First-principles data

GGA-PBEsol gives pyrite platinum pernitride (+1.5% strain along [001], no Poisson relaxation) an E(ε) − E(0) of 4.794 meV per atom and a longitudinal stress in uniaxial tension (+) or compression (−) of 10.83 GPa.

r²SCAN gives K$_{3}$TeO$_{3}$F$_{3}$ in R3 ((0001) plane strained biaxially by +3%, remaining dimensions unchanged) (remark: doubtful: two programs disagree under PBEsol) an E(ε) − E(0) of 7.555 meV per atom.

EAM (force field) predicts that MgZrCo$_{2}$ in Fm$\bar{3}$m has a softest optical mode frequency at q = 0 (negative if unstable) of 170.2 cm-1.

GGA-PBEsol predicts that ZnSc2GeN4 in I-42m (on the lattice of ZnGa2GeN4) has a mean nearest-neighbour distance of 1.884 Å and a ⟨d$_{NN}$⟩ (Sc site, 4-fold coordination) of 1.997 Å.

HISS gives Sc$_{3}$Rh$_{2}$Pt in P4/mmm ((001) biaxial strain, ε = -3%) (remark: doubtful: the k-mesh, or the interpolation on it, may be too coarse) a density of states N(E) averaged over approximately E$_{F}$ ± 0.2 eV of 0.381 states/eV per atom, an E(ε) − E(0) of 30.40 meV per atom and a mean biaxial stress (tension positive) of -0.937 GPa.

GGA-PBEsol predicts that Ni3Ag in Pmm2 has a density of states N(E) averaged over approximately E$_{F}$ ± 0.2 eV of 1.533 states/eV per atom, a ⟨v$_{F}$⟩ of 1.801 10⁵ m/s, a spin polarisation of the electronic states near the Fermi level of -76.49 %, a G$_{H}$ of 57.63 GPa, a Young's modulus (Voigt–Reuss–Hill average) of 156.5 GPa and a maximum site-projected spin moment of 0.606 μB.

SevenNet-l3i5+D3(BJ) (machine-learned potential) gives BaBiLiSSe$_{2}$ in Cmcm a G$_{H}$ of 20.72 GPa, a Young's modulus (Voigt–Reuss–Hill average) of 54.07 GPa, a Hill-averaged Poisson ratio of 0.305, a polycrystalline longitudinal sound velocity of 3.556 km s⁻¹, an isotropic aggregate V$_{S}$ of 1.884 km s⁻¹ and a Debye temperature derived from elastic moduli of 212.3 K.

r²SCAN gives MgCu$_{2}$SiS$_{4}$ in I$\bar{4}$2m a bulk elastic modulus of 80 GPa.

BLYP gives GaSiO3 in P-31m (+2.25% shear strain between [1-100] and [0001]) a m$_{h}$* (harmonic average over directions) of 0.532 m_0, an E(ε) − E(0) of 0.736 meV per atom and a shearing stress (τ) of 0.844 GPa.

rVV10 gives C$_{4}$H$_{9}$PO$_{4}$S in Pc (+3% axial strain in the [001] direction) a m$_{h}$* (harmonic average over directions) of 1.903 m_0, an E(ε) − E(0) of 0.313 meV per atom and a longitudinal stress in uniaxial tension (+) or compression (−) of 0.382 GPa.

HSE06 gives CaCoAgSi$_{2}$ in I$\bar{4}$m2 a softest optical mode frequency at q = 0 (negative if unstable) of 125.4 cm-1.

r²SCAN gives Ga$_{6}$IrTeSe in P$\bar{6}$ an energy relative to the P$\bar{6}$2c ordering of 5.259 meV per atom.